Simulation summary

At the SevenNet-l3i5 (machine-learned potential) level, a (112̄0)-oriented surface of SrPdF₆ (R3̄m) (7.3 Å film) shows a γ_surf of 0.1 J/m².

At the PET-OMat-S (machine-learned potential) level, the (001) surface of MgGa12 (Im-3) (7.7 Å film) shows a γ_surf of 0.4 J/m².

According to MEAM (force field), a (101̄1)-oriented surface of Mn₂Fe₂Co (R3̄m) (4.2 Å film) has a γ_surf of 2.0 J/m².

According to PBEsol, a (101)-oriented surface of Sc₅Ru₄In (P4/mmm) (12.6 Å film) has a γ_surf of 2.2 J/m².

At the r2SCAN+SOC level, a (100)-oriented surface of Ag₃Zn₄Al₄ (P1̄) (9.4 Å film) (remark: doubtful: it includes the strain energy of another functional's geometry) shows a γ_surf of 1.0 J/m².

According to BEEF-vdW, a (010)-oriented surface of Cu₃SbTe₄ (Pmn2₁) (14.6 Å film) (remark: doubtful: it includes the strain energy of another functional's geometry) has a γ_surf of 0.2 J/m².

According to PBEsol, a (010)-oriented surface of Cd₄HgS₃Se₂ (Imm2) (10.5 Å film) has a γ_surf of 0.3 J/m².

According to HSE06, the (100) surface of AlSb (P42/mnm) (15.0 Å film) (remark: doubtful: it includes the strain energy of another functional's geometry) has a γ_surf of 0.5 J/m².

According to HSEsol, a (112̄0)-oriented surface of Ti₄CP₂N (P3̄m1) (7.8 Å film) (remark: doubtful: it includes the strain energy of another functional's geometry) has a γ_surf of 2.5 J/m².

According to PBEsol, a (112̄0)-oriented surface of SrGeF (R3̄m) (4.1 Å film) has a γ_surf of 0.6 J/m².

At the r2SCAN level, a (001)-oriented surface of CrPd₂Au₆ (C2/m) (18.2 Å film) (remark: not the ground state) shows a γ_surf of 1.2 J/m².

At the PET-OMAD-S (machine-learned potential) level, a (010)-oriented surface of TiIr₂ (Cmmm) (5.9 Å film) shows a γ_surf of 3.0 J/m².